Computed values

- bare CoSi2(111), ending in a Si-Co-Si trilayer, surface Co atom (bonded to 7 Si, and to Cl of the adsorbate; 0.4 Å below the adsorbate-free surface's top heavy atom) beside intact adsorbed WOCl4, coverage 0.91 per nm²: RPBE ΔSCF on r2SCAN+rVV10 geometries (remark: its lab check passed, but had no case like this; partly dissociated, with a bond stretched by over 18%; its calibration, in a metal, may not carry over; at best metastable, as a reacted form is lower) core-level Co 2p3/2 binding energy (from the Fermi level, calibrated to one measured line) 778.32 eV